DFT results

SCAN run on CdNi [R-3m, No. 166] finished: calculated Eg = 0.00 eV
DFT-PBEsol run on YAuZnIn [F-43m, No. 216] finished: electronic density of states near the Fermi level (within about 0.2 eV) = 0.325 states/eV per atom, average electron speed at the Fermi level = 9.223 10⁵ m/s, isotropic shear modulus μ (Hill approximation) = 28.34 GPa, isotropic Young's modulus in the Voigt–Reuss–Hill (VRH) scheme = 76.99 GPa, single-crystal elastic constant C11 = 112.0 GPa, single-crystal elastic constant C12 = 79.79 GPa
PET-OMAD-S (machine-learned potential) run on RhCuAl6 [Cmmm, No. 65] finished: isotropic shear modulus μ (Hill approximation) = 35.51 GPa, isotropic Young's modulus in the Voigt–Reuss–Hill (VRH) scheme = 95.67 GPa, Poisson's ratio (Hill) = 0.347, longitudinal sound velocity vl (polycrystalline) = 5.710 km/s, S-wave velocity of the polycrystalline material = 2.765 km/s, Debye temperature from elastic wave velocities = 377.9 K
r2SCAN+D3(BJ) run on ZrSn2S5Se [P3m1, No. 156], +0.8% biaxial strain parallel to (0001) finished: lattice constant a = 3.720 Å, lattice constant c = 17.78 Å, calculated density = 4.425 g/cc, nearest-neighbor distance averaged over all atoms = 2.593 Å, smallest first-neighbour distance of selenium = 2.678 Å, longest Se–neighbour distance in the first coordination sphere = 2.678 Å